Simulation summary

With LAK on r2SCAN geometries, we obtain for an O atom (bonded to 1 In, 2 Ga and 1 Zn; to 1 In, 1 Ga and 1 Zn without the defect; 3.62 Å from the defect) at an O vacancy holding one H (charge -1; as H on metal; the missing O was bonded to 1 In, 1 Ga and 2 Zn; nearest metals Zn at 1.3 Å, Ga at 1.9 Å, Zn at 1.9 Å, In at 2.6 Å and Ga at 3.2 Å) in amorphous InGaZnO4 (cooled at 3 K/ps) (remark: such values missed their lab check; a learned potential made the glass; it may ionize in a larger cell; metals trap two of the electrons, and in HSE06 such forms are almost never as stable as charge +1) a ¹⁷O C_Q of -2.49 MHz.
Calculations on an O atom (bonded to 3 Ga; 2.82 Å from the defect) at an O vacancy (charge 0; the missing O was bonded to 1 In and 2 Ga; nearest metals In at 1.2 Å, Ga at 1.6 Å, Ga at 3.2 Å, Ga at 3.3 Å and Ga at 3.4 Å) in amorphous indium gallium zinc oxide with an atomic ratio of In:Ga:Zn = 1:4:1 with r2SCAN (remark: not checked against measurements; a learned potential made the glass; includes a lasting rearrangement of the glass; with the core hole its sign may differ) yield an initial-state contribution to the O 1s binding energy shift from the average over O atoms in the defect-free film of 0.50 eV and a ΔE_B(O 1s, initial state) with respect to the same site in the defect-free cell of 0.15 eV.
Calculations on Hf on Al's site next to interstitial O in alpha-Al2O3 [R-3c] (charge 0, spin 1/2, about C1 symmetry, nucleus: O with 2 O at 1.88 to 2.12 Å, 2 Al at 1.89 to 1.91 Å and 1 Hf at 2.08 Å, part of the defect, 1.88 Å from the atom with the most spin) with HSE06 (remark: this charge is never the stable one) yield an oxygen-17 hyperfine interaction tensor eigenvalue closest to zero of -45.0 MHz, a ¹⁷O A-tensor eigenvalue of intermediate magnitude of -45.9 MHz, an oxygen-17 hyperfine interaction tensor eigenvalue farthest from zero of -254 MHz and an A_iso^core(¹⁷O) of 57.7 MHz.
Calculations on a Ga atom (with a share of the trapped electrons; neighbours O at 1.92, 1.94 and 1.97 Å; nearest metal Ga at 2.48 Å; 1.56 Å from the defect) at an O vacancy with one H 2.9 Å away (charge -1; as H on metal; the missing O was bonded to 3 Ga; the metals nearest to the vacant site are Ga at 1.6 Å, Ga at 1.6 Å, Ga at 2.1 Å, Ga at 3.4 Å and Ga at 3.4 Å) in amorphous Ga-Zn oxide (Ga:Zn = 5:1) with r2SCAN (remark: such values missed their lab check; a learned potential made the glass; metals trap two of the electrons) yield a gallium-71 quadrupolar coupling C_Q of 28.8 MHz and a quadrupole asymmetry parameter η of 0.72.
With RPBE on r2SCAN geometries, we obtain for Fe migration by the interstitial mechanism in TaB2 [P6/mmm] (remark: not checked against measurements) a migration energy in the (001) plane of 2.95 eV, an upper bound on the migration barrier for three-dimensional diffusion of 3.20 eV, a dissolution energy of Fe at the rate-limiting saddle point (reference: bulk iron) of 7.18 eV, a ΔE (true interstitial − most stable form, on a host atom's site) of 2.59 eV and a migration barrier for purely interstitial diffusion, without occupying a host lattice site of 0.36 eV.
Calculations on the point defect Sc_Ti in tetragonal SrTiO3 [I4/mcm, tetragonal] (charge -1, atom: O with 1 Ti at 1.88 Å, 1 Sc at 2.04 Å and 4 Sr at 2.66 to 2.88 Å, 2.0 Å from the defect) with PBEsol ΔSCF on r2SCAN geometries (remark: such values missed their lab check) yield a ΔE_B(O 1s) relative to the same site in the perfect lattice of -0.08 eV and an O 1s BE shift referenced to the mean over O sites in the pristine host of -0.07 eV.
Calculations on the gas-phase oxidative addition NbHCp2 + HCl → NbH2Cp2Cl with ωB97X-D3(BJ) (remark: the path may end in a higher isomer of the product) yield a q_Hirshfeld(Nb) in the product of 0.50 e.
With r2SCAN, we obtain for F_O–B_Be in wurtzite BeO [P63mc, hexagonal] (charge -2, atom: Be with 2 O at 1.65 to 1.67 Å, 1 F at 1.73 Å and 1 B at 1.90 Å, 1.7 Å from the defect) a net Bader charge on Be in the ground state of 1.68 e and a defect-induced change in the Bader charge on beryllium of -0.04 e.
With PBEsol, we obtain for the band of the Si-O stretch of OH bonded to Si (the higher in wavenumber of 2 such; 3 modes per cell) at the reacting site after the step O-SiMe3* + Sn(NMe2)4 → O-Sn(NMe2)3* + SiMe3(NMe2) (earlier: SiMe3(NMe2) binds at O-H and loses NMe2 as HNMe2) on (101)-oriented alpha-cristobalite SiO2 with 4.9 Q3 Si-OH surface sites per nm² (1.6 nm² cell) (remark: the product may have lower forms) an average length of the stretching bonds of 1.619 angstrom.
Calculations on an As dangling bond backed by one each of Al, Ga and In, with an O atom added, near the interface of Al2O3 on As-terminated In0.5Ga0.5As(001) (0.8 Å into the In0.5Ga0.5As from interface 2, the lower As-terminated (001) face of In0.5Ga0.5As against Al2O3) with TASK (remark: one site in one model; a metastable level in HSE06; a lower structure may be missing; the passivant also bonds to other atoms; the same calculation in HSE06 missed its lab check) yield a +1/0 CTL relative to the In0.5Ga0.5As VBM of 0.53 eV.
Calculations on the point defect Bi_Mo in molybdenum nitride (MoN) [Pnma, orthorhombic] (rich limits set by the pure elements or spontaneous vacancies, ignoring other compounds) with r2SCAN (remark: not checked against measurements; the perfect host can distort, which makes this less sure) yield a solution energy of Bi under Mo-rich conditions, relative to bulk Bi of 6.32 eV and a solution energy of Bi under N-rich conditions, relative to bulk Bi of 5.29 eV.
With r2SCAN+rVV10, we obtain for the removal of one surface atom as AlO(g) on O/RuAl(110) with 12.0 O atoms nm⁻² adsorbed on the originally clean surface (1.00 nm² cell) (remark: not checked against measurements; a rebuilt layer, which a real surface needn't reach; an upper bound; r2SCAN+rVV10's magnetism here may be an artefact) an E_removal (easiest site found, any ligands from the surface) of 7.16 eV.
Calculations on hydrogen interstitial near the heterointerface of an amorphous HfO2 film on amorphous SiO2 (0.1 Å into the amorphous HfO2 from interface 1, bonded to 1 O at charge +1, bonded to 1 Si at charge -1) with HSE06 (remark: one site in one model) yield a spin-only total magnetic moment of the supercell, charge state -1 of 0.00 μ_B, a shortest bond length of the H atom, to Si, charge state -1 of 1.458 angstrom and an intrinsic atomic orbital charge, H atom, q = -1 of -0.17 e.
Calculations on Zr_La–N_O in hexagonal La2O3 [P-3m1, trigonal] (charge -2, on the O site with 6 La at 2.73 Å, atom: N with 1 Zr at 2.09 Å and 5 La at 2.69 to 3.25 Å, part of the defect) with PBEsol ΔSCF on r2SCAN geometries (remark: such values missed their lab check) yield a N 1s core-level binding energy shift relative to substitutional N on the O site in charge state -1 of 0.15 eV.
With r2SCAN, we obtain for (Ca, Nb) co-doped layered hexagonal GaN with 8.33% Ca and 4.17% Nb on the cation sites, layers held flat (stress-free, one quasi-random Ga42Ca4Nb2N48 cell) (remark: not checked against measurements) a unit-cell dimension a of 3.375 angstrom and a lattice parameter c of 4.721 angstrom.
Calculations on interstitial Sb in amorphous TaN (relaxed from the largest voids, mean over sites) with r2SCAN (remark: this method missed its lab check; a learned potential made the glass; an estimate, as the glass settled further at some sites; single hops understate the barrier to diffusion) yield a transition-state solution energy for the easiest hop, relative to bulk antimony of 5.34 eV.
Calculations on an F atom (in F5W; bonded to W; F-W 1.83 Å; one of 3 alike) of the adsorbed product of the step WF6 → WF5* + F* on pristine wurtzite ZnO(10-10) (coverage 0.75 per nm²) with r2SCAN on r2SCAN+rVV10 geometries (remark: the product may have lower forms; less sure, as electrons probably drifted into a level that the hole pulls down) yield a Q_Bader of F (final state, incl. core-hole charge) of 0.06 e and a core-hole-induced increase in the adsorbate's Bader electron count (overestimates CT) of 0.35.
Calculations on H atom adsorbed on Rh(211) at a Cl precoverage of 5.6 nm⁻² (1.07 nm² cell) with rev-vdW-DF2 yield an adsorbate net charge from Bader charge analysis of -0.10 e, a change in work function due to adsorption of 0.02 eV and a highest harmonic vibrational frequency of the adsorbate of 1355 cm-1.
Calculations on aqueous [Co(C3H4N2)3(H2O)3]²⁺ (octahedral, quartet, ligand bound by 3 ring N, protonated at ring N ×3; ligand, in any protonation state: imidazole) with B3LYP-D4/C-PCM with no outer waters yield a highest ν_harm of 3837 cm-1.
With HSE06, we obtain for Si on C's site next to Si on C's site in 4H-SiC [P63mc] (4H polytype, charge +1, spin 1/2, on the hexagonal site of C and the hexagonal site of C, about Cs symmetry, nucleus: Si with 3 C at 1.86 to 1.87 Å and 1 Si at 2.22 Å, 2.22 Å from the atom with the most spin, mean of 2 alike) (remark: the isotropic part lacks core polarization) a smallest-magnitude principal value of the ²⁹Si hyperfine tensor of -32.0 MHz, a ²⁹Si principal hyperfine coupling constant (intermediate in magnitude) of -33.4 MHz and a largest-magnitude principal value of the ²⁹Si hyperfine tensor of -80.7 MHz.
With HSE06, we obtain for S_N–Li_Ga in α-GaN (charge 0, spin 1/2, about Cs symmetry, nucleus: Ga with 4 N at 1.93 to 1.94 Å, 1.94 Å from the atom with the most spin, mean of 2 alike) (remark: the isotropic part lacks core polarization) an isotropic hf interaction constant a of ⁶⁹Ga of -101 MHz and a Ga-69 dipolar hyperfine constant A_dip (A∥ = A_iso + 2A_dip) of 0.66 MHz.
Calculations on a shorted capacitor of polar (Pca21) Hf0.5Zr0.5O2 (111) between Pt(111) electrodes (6 cation planes thick, ordered alloy, fcc Pt strained to fit the film, abrupt single-domain model, polarization counted from cubic fluorite, with 1/2 O added and 1/2 H added for each outermost cation at its top interface, polarized toward the top interface) with PBEsol on r2SCAN+rVV10 geometries (remark: the same calculation in HSE06 missed its lab check; an electrode reconstructed) yield an E_C − E_F at the interface that the polarisation points away from of 2.20 eV, an n-type SBH (polarization into the interface) of 2.45 eV, a Schottky barrier for holes Φ_Bp (P away from the contact) of 1.81 eV and a hole injection barrier at the electrode to which the polarization points of 1.57 eV.
With r2SCAN, we obtain for an extra B atom in amorphous WSi2 (in one cell, at the highest saddle of the easiest endless path, with nearby atoms Si 1.96, W 2.08, W 2.13, W 2.18 Å away, without zero-point energy) (remark: not checked against measurements; the glass itself settled at a site, which makes this unsure; a site's energy may be too low, if the glass itself settled; a most stable site has a host atom moved to another place, and a lower one may have been missed; for H in metallic glasses such barriers are mostly above the measured ones; a learned potential made the glass) an activation energy for diffusion Q_d of 2.40 eV.
With HISS, we obtain for a Si dangling bond (backed by three Si, a centre of the Pb family) with added H near the interface of HfO2 on SiO2 on Si(110) (0.6 Å into the Si from interface 4, the lower (110) face of Si against SiO2) (remark: one site in one model; a lower structure may be missing; the same calculation in HSE06 missed its lab check) an energy released on binding a free H atom, with the defect in charge state 0 both before and after of 3.48 eV, a dissociation energy to release a free H atom with the Fermi level at the VBM of Si (positive if bound) of 3.41 eV, a binding energy relative to an isolated H atom with the Fermi level at Si midgap (positive = bound) of 3.48 eV and an energy gained on binding a free hydrogen atom when the Fermi level lies at the conduction band minimum of silicon of 3.31 eV.